Pt₂Pd₉Cu (P4/mmm), neutral interstitial nitrogen atom (Nᵢ), 48-atom cell, chemical potentials of the pure elements by r2SCAN+SOC (remark: doubtful: it includes the strain energy of another functional's geometry) => E_form 1.72 eV
RhCo₃ (P6₃/mmc), neutral rhodium antisite on the cobalt site (RhCo), Co-rich case, periodic cell with 24 atoms by BEEF-vdW (remark: doubtful: it includes the strain energy of another functional's geometry) => E_form 0.34 eV
RbAuS₂O₈ (P-1), neutral interstitial copper atom (Cuᵢ), 36-atom cell, chemical potentials of the pure elements by GGA-PBEsol => E_form 0.83 eV
Sr₂TlSbO₆ (R-3), neutral interstitial hydrogen atom (Hᵢ), 30-atom cell, chemical potentials of the pure elements by SCAN (remark: doubtful: it includes the strain energy of another functional's geometry) => E_form 0.06 eV